DFT results

an O vacancy holding one H in amorphous In-W oxide (In:W = 5:1), 12 sampled sites that can trap electrons, Fermi level at the conduction band minimum by DD-PBE0 (remark: a learned potential made the glass; not checked against measurements; single trapped electrons weren't searched, and may be lower in hybrids) → percentage of sites whose stable charge state is +1 58 %, percentage of sites whose stable charge state is -1 42 %
an O vacancy holding one H in amorphous In-Ta oxide (In:Ta = 5:1), 6 sampled sites that can trap electrons, Fermi level at the conduction band minimum by HISS (remark: a learned potential made the glass; not checked against measurements; single trapped electrons weren't searched, and may be lower in hybrids) → percentage of sites whose stable charge state is +1 100 %
H-occupied O vacancy in amorphous In-Ti oxide with In:Ti = 5:1, 11 sampled sites that can trap electrons, Fermi level at the conduction band minimum by DD-PBE0 (remark: a learned potential made the glass; not checked against measurements; single trapped electrons weren't searched, and may be lower in hybrids) → percentage of sites whose stable charge state is +1 100 %